First-principles data

Crystal & System & Theory & Remark & Result \\
\hline
cleavage of adsorbed cyclo[CH(SiI$_{3}$)CHCHCHCH] into adsorbed cyclopentadienyl and adsorbed SiI$_{3}$ on the Si-terminated TaSi$_{2}$(10-12) surface & - & harmonic transition-state theory on RPBE//rev-vdW-DF2 & the reactant is unbound in this method, so this means little & base-10 logarithm of the forward reaction rate constant in s⁻¹ at 200 °C 3.6; base-10 logarithm of the forward reaction rate constant in s⁻¹ at 300 °C 5.5; base-10 logarithm of the forward reaction rate constant in s⁻¹ at 400 °C 6.8 \\
the reaction CH2C* → CHC* + H* on Al-terminated RuAl(100) & - & harmonic transition-state theory on RPBE//rev-vdW-DF2 & - & base-10 logarithm of the forward reaction rate constant in s⁻¹ at 200 °C 5.5; base-10 logarithm of the forward reaction rate constant in s⁻¹ at 300 °C 6.8; base-10 logarithm of the forward reaction rate constant in s⁻¹ at 400 °C 7.7; log10 of the reverse rate coefficient in s⁻¹ per surface site at 300 °C, for unit coverages of the reacting species 6.5 \\
dissociation of adsorbed Si$_{2}$H$_{6}$ into adsorbed SiH$_{3}$SiH$_{2}$ and H on Mo(111) & - & harmonic transition-state theory on rev-vdW-DF2 & this method missed its lab check on barriers; it probably has a faster way to split & base-10 logarithm of the forward reaction rate constant in s⁻¹ at 200 °C 12.7; base-10 logarithm of the forward reaction rate constant in s⁻¹ at 300 °C 12.8; base-10 logarithm of the forward reaction rate constant in s⁻¹ at 400 °C 12.8; log10 of the reverse rate coefficient in s⁻¹ per surface site at 300 °C, for unit coverages of the reacting species -1.2; log10 of the reaction probability per incident gas molecule at 300 °C 0.0 \\
reaction TaHBr$_{4}$* + H* → TaBr$_{4}$* + H$_{2}$* on Al-terminated Al$_{3}$Ta(110) & - & harmonic transition-state theory on rev-vdW-DF2 & this method missed its lab check on barriers & lg(k$_{f}$/s⁻¹) at 200 °C, site-normalised, unit coverages 1.6; lg(k$_{f}$/s⁻¹) at 300 °C, site-normalised, unit coverages 3.7; lg(k$_{f}$/s⁻¹) at 400 °C, site-normalised, unit coverages 5.1; log10 of the reverse rate coefficient in s⁻¹ per surface site at 300 °C, for unit coverages of the reacting species -0.9 \\
the reaction CH3C(CH3)NC(CH3)(O)O* → CH3C(CH3)N* + CH3C(O)O* on Cu(111) & - & harmonic transition-state theory on rev-vdW-DF2 & this method missed its lab check on barriers & base-10 logarithm of the forward reaction rate constant in s⁻¹ at 200 °C 10.3; base-10 logarithm of the forward reaction rate constant in s⁻¹ at 300 °C 10.7; base-10 logarithm of the forward reaction rate constant in s⁻¹ at 400 °C 11.0; log10 of the reverse rate coefficient in s⁻¹ per surface site at 300 °C, for unit coverages of the reacting species -3.0 \\
reaction step from Al(CH$_{3}$)$_{3}$F* and RuOF$_{3}$* to Al(CH$_{3}$)$_{2}$F* and RuO(CH$_{3}$)F$_{3}$* on the Ru(0001) facet & - & harmonic transition-state theory on optB88-vdW//rev-vdW-DF2 & the same calculation in rev-vdW-DF2 missed its lab check on barriers; a bond is so stretched that an adsorbate may be little more than its pieces; a pose with a barely broken bond is lower; the barrier may be far too high, as the path may not begin at the reactant's lowest pose; the path may not begin at the reactant's pose; only an estimate, as no saddle converged; a reactant or product has no intact minimum & lg(k$_{f}$/s⁻¹) at 200 °C, site-normalised, unit coverages -6.5; lg(k$_{f}$/s⁻¹) at 300 °C, site-normalised, unit coverages -2.8; lg(k$_{f}$/s⁻¹) at 400 °C, site-normalised, unit coverages -0.3 \\
Ta(NH)Br$_{4}$* dissociation to TaNBr$_{4}$* + H* over ε-TaN(10-11) with N termination & - & harmonic transition-state theory on rev-vdW-DF2 & this method missed its lab check on barriers & base-10 logarithm of the forward reaction rate constant in s⁻¹ at 200 °C 4.2; base-10 logarithm of the forward reaction rate constant in s⁻¹ at 300 °C 5.8; base-10 logarithm of the forward reaction rate constant in s⁻¹ at 400 °C 6.9; log10 of the reverse rate coefficient in s⁻¹ per surface site at 300 °C, for unit coverages of the reacting species -2.8 \\
the reaction SiHOCH3* → SiOCH3* + H* on Si-terminated HfSi(210) (axes b < c < a) & - & harmonic transition-state theory on optB88-vdW//rev-vdW-DF2 & the same calculation in rev-vdW-DF2 missed its lab check on barriers & base-10 logarithm of the forward reaction rate constant in s⁻¹ at 200 °C 8.4; base-10 logarithm of the forward reaction rate constant in s⁻¹ at 300 °C 9.3; base-10 logarithm of the forward reaction rate constant in s⁻¹ at 400 °C 9.9; log10 of the reverse rate coefficient in s⁻¹ per surface site at 300 °C, for unit coverages of the reacting species 11.4 \\
reaction Al(EtCp)I2* → Al(EtCp)I* + I* on Al/Co-terminated CoAl(110) & - & harmonic transition-state theory on optB88-vdW//rev-vdW-DF2 & the same calculation in rev-vdW-DF2 missed its lab check on barriers; a bond is so stretched that an adsorbate may be little more than its pieces; the barrier may be far too high, as the path may not begin at the reactant's lowest pose & base-10 logarithm of the forward reaction rate constant in s⁻¹ at 200 °C 5.7; base-10 logarithm of the forward reaction rate constant in s⁻¹ at 300 °C 6.8; base-10 logarithm of the forward reaction rate constant in s⁻¹ at 400 °C 7.7 \\
NH$_{3}$* + O* → NH$_{2}$* + OH* step on the (111) surface of Ir & - & harmonic transition-state theory on RPBE//rev-vdW-DF2 & - & lg(k$_{f}$/s⁻¹) at 200 °C, site-normalised, unit coverages 3.6; lg(k$_{f}$/s⁻¹) at 300 °C, site-normalised, unit coverages 5.1; lg(k$_{f}$/s⁻¹) at 400 °C, site-normalised, unit coverages 6.2; log10 of the reverse rate coefficient in s⁻¹ per surface site at 300 °C, for unit coverages of the reacting species 11.4 \\
SiH$_{2}$N(CH$_{3}$)$_{2}$* → SiHN(CH$_{3}$)$_{2}$* + H* on the Si-terminated (10-11) surface of hexagonal MoSi$_{2}$ & - & harmonic transition-state theory on optB88-vdW//rev-vdW-DF2 & the same calculation in rev-vdW-DF2 missed its lab check on barriers; the surface itself rearranges & base-10 logarithm of the forward reaction rate constant in s⁻¹ at 200 °C 13.0; base-10 logarithm of the forward reaction rate constant in s⁻¹ at 300 °C 13.1; base-10 logarithm of the forward reaction rate constant in s⁻¹ at 400 °C 13.1; log10 of the reverse rate coefficient in s⁻¹ per surface site at 300 °C, for unit coverages of the reacting species 8.7 \\
dissociation of adsorbed Al(CH$_{3}$)Cl into adsorbed Al(CH$_{3}$) and Cl on Co(0001) & - & harmonic transition-state theory on r2SCAN+rVV10//rev-vdW-DF2 & the same calculation in rev-vdW-DF2 missed its lab check on barriers & base-10 logarithm of the forward reaction rate constant in s⁻¹ at 200 °C 12.1; base-10 logarithm of the forward reaction rate constant in s⁻¹ at 300 °C 12.1; base-10 logarithm of the forward reaction rate constant in s⁻¹ at 400 °C 12.1; log10 of the reverse rate coefficient in s⁻¹ per surface site at 300 °C, for unit coverages of the reacting species 8.5 \\
the reaction CH3CH(CH3)OH* → CH3CH(CH3)O* + H* on Rh(111) precovered with 9.9 CO per nm² & 1.01 nm² cell & harmonic transition-state theory on r2SCAN+rVV10//rev-vdW-DF2 & the same calculation in rev-vdW-DF2 missed its lab check on clean surfaces' barriers; the slab's lower magnetic state isn't used; may be too fast, as any rise to the separated fragments isn't counted & base-10 logarithm of the forward reaction rate constant in s⁻¹ at 200 °C -1.4; base-10 logarithm of the forward reaction rate constant in s⁻¹ at 300 °C 1.1; base-10 logarithm of the forward reaction rate constant in s⁻¹ at 400 °C 2.8; log10 of the reactive sticking coefficient at 300 °C, neglecting site blocking by the layer -8.3 \\
reaction Al(acac)(CH3)* → Al(acac)* + CH3* on Al/Sc-terminated Al3Sc(111) & acac: acetylacetonate & harmonic transition-state theory on rev-vdW-DF2 & this method missed its lab check on barriers & base-10 logarithm of the forward reaction rate constant in s⁻¹ at 200 °C 1.6; base-10 logarithm of the forward reaction rate constant in s⁻¹ at 300 °C 3.7; base-10 logarithm of the forward reaction rate constant in s⁻¹ at 400 °C 5.1; log10 of the reverse rate coefficient in s⁻¹ per surface site at 300 °C, for unit coverages of the reacting species 7.6 \\
RuO(OH)* dissociation to RuO* + OH* over the Ru/Si-terminated CsCl-type RuSi(110) slab & - & harmonic transition-state theory on r2SCAN+rVV10//rev-vdW-DF2 & the same calculation in rev-vdW-DF2 missed its lab check on barriers & base-10 logarithm of the forward reaction rate constant in s⁻¹ at 200 °C 3.2; base-10 logarithm of the forward reaction rate constant in s⁻¹ at 300 °C 4.9; base-10 logarithm of the forward reaction rate constant in s⁻¹ at 400 °C 6.1; log10 of the reverse rate coefficient in s⁻¹ per surface site at 300 °C, for unit coverages of the reacting species 8.2 \\
scission of IrCl(CO)* into Ir(CO)* and Cl* on the (011) face of IrSi terminated by Si (axes b < a < c) & - & harmonic transition-state theory on RPBE//rev-vdW-DF2 & - & base-10 logarithm of the forward reaction rate constant in s⁻¹ at 200 °C 8.5; base-10 logarithm of the forward reaction rate constant in s⁻¹ at 300 °C 9.2; base-10 logarithm of the forward reaction rate constant in s⁻¹ at 400 °C 9.7; log10 of the reverse rate coefficient in s⁻¹ per surface site at 300 °C, for unit coverages of the reacting species 4.9 \\
bond-breaking step that turns adsorbed CH$_{2}$N into adsorbed CH$_{2}$ plus nitrogen adatom on Al/Rh-terminated RhAl(110) & - & harmonic transition-state theory on RPBE//rev-vdW-DF2 & - & base-10 logarithm of the forward reaction rate constant in s⁻¹ at 200 °C -9.2; base-10 logarithm of the forward reaction rate constant in s⁻¹ at 300 °C -5.3; base-10 logarithm of the forward reaction rate constant in s⁻¹ at 400 °C -2.5; log10 of the reverse rate coefficient in s⁻¹ per surface site at 300 °C, for unit coverages of the reacting species 3.4 \\
Al(CH$_{3}$CH(CH$_{2}$)CH$_{3}$)2Cl* decomposition to Al(CH$_{3}$CH(CH$_{2}$)CH$_{3}$)Cl* and CH$_{3}$CH(CH$_{2}$)CH$_{3}$* on the Al-terminated (110) surface of Al$_{3}$Ti & - & harmonic transition-state theory on r2SCAN+rVV10//rev-vdW-DF2 & the same calculation in rev-vdW-DF2 missed its lab check on barriers; the saddle has no imaginary mode on a rigid slab & base-10 logarithm of the forward reaction rate constant in s⁻¹ at 200 °C 10.6; base-10 logarithm of the forward reaction rate constant in s⁻¹ at 300 °C 10.9; base-10 logarithm of the forward reaction rate constant in s⁻¹ at 400 °C 11.1; log10 of the reverse rate coefficient in s⁻¹ per surface site at 300 °C, for unit coverages of the reacting species 9.1; log10 of the reaction probability per incident gas molecule at 300 °C 0.0 \\
the reaction Ti(NH2)F2* → Ti(HF)(NH)F* on N/Ti-terminated TiN(100) & - & harmonic transition-state theory on RPBE//rev-vdW-DF2 & only an estimate, as no saddle converged & base-10 logarithm of the forward reaction rate constant in s⁻¹ at 200 °C -8.1; base-10 logarithm of the forward reaction rate constant in s⁻¹ at 300 °C -4.2; base-10 logarithm of the forward reaction rate constant in s⁻¹ at 400 °C -1.4; log₁₀ of the backward rate constant k$_{b}$ (s⁻¹) at 300 °C 12.6 \\
*SiH$_{3}$F → *SiH$_{3}$ + *F on NiSi$_{2}$(111) (Si-terminated) & - & harmonic transition-state theory on rev-vdW-DF2 & this method missed its lab check on barriers & base-10 logarithm of the forward reaction rate constant in s⁻¹ at 200 °C 2.5; base-10 logarithm of the forward reaction rate constant in s⁻¹ at 300 °C 4.1; base-10 logarithm of the forward reaction rate constant in s⁻¹ at 400 °C 5.3; log10 of the reverse rate coefficient in s⁻¹ per surface site at 300 °C, for unit coverages of the reacting species -2.7; log10 of the reaction probability per incident gas molecule at 300 °C -8.8 \\
dissociation of adsorbed BH$_{2}$Br into adsorbed BHBr and H on W(110) & - & harmonic transition-state theory on optB88-vdW//rev-vdW-DF2 & the same calculation in rev-vdW-DF2 missed its lab check on barriers & base-10 logarithm of the forward reaction rate constant in s⁻¹ at 200 °C 9.3; base-10 logarithm of the forward reaction rate constant in s⁻¹ at 300 °C 10.1; base-10 logarithm of the forward reaction rate constant in s⁻¹ at 400 °C 10.7; log10 of the reverse rate coefficient in s⁻¹ per surface site at 300 °C, for unit coverages of the reacting species 8.7; log10 of the reaction probability per incident gas molecule at 300 °C 0.0 \\
the reaction SiH3Cl* → SiH3* + Cl* on Si-terminated Mo3Si(110) & - & harmonic transition-state theory on rev-vdW-DF2 & this method missed its lab check on barriers & base-10 logarithm of the forward reaction rate constant in s⁻¹ at 200 °C 10.4; base-10 logarithm of the forward reaction rate constant in s⁻¹ at 300 °C 10.8; base-10 logarithm of the forward reaction rate constant in s⁻¹ at 400 °C 11.0; log10 of the reverse rate coefficient in s⁻¹ per surface site at 300 °C, for unit coverages of the reacting species 11.0; log10 of the reaction probability per incident gas molecule at 300 °C 0.0 \\
reaction Co(tmeda)* → Co(CH3N(CH2)CH2CH2N(CH3)CH3)* + H* on Co/Si-terminated CoSi(100) & tmeda: tetramethylethylenediamine & harmonic transition-state theory on RPBE//rev-vdW-DF2 & - & base-10 logarithm of the forward reaction rate constant in s⁻¹ at 200 °C 5.9; base-10 logarithm of the forward reaction rate constant in s⁻¹ at 300 °C 7.0; base-10 logarithm of the forward reaction rate constant in s⁻¹ at 400 °C 7.8; log10 of the reverse rate coefficient in s⁻¹ per surface site at 300 °C, for unit coverages of the reacting species 6.0 \\
dissociation of adsorbed CH$_{2}$CH into adsorbed C$_{2}$H$_{2}$ and H on Pt(111) & - & harmonic transition-state theory on rev-vdW-DF2 & this method missed its lab check on barriers & base-10 logarithm of the forward reaction rate constant in s⁻¹ at 200 °C 6.0; base-10 logarithm of the forward reaction rate constant in s⁻¹ at 300 °C 7.3; base-10 logarithm of the forward reaction rate constant in s⁻¹ at 400 °C 8.2; log10 of the reverse rate coefficient in s⁻¹ per surface site at 300 °C, for unit coverages of the reacting species 5.7 \\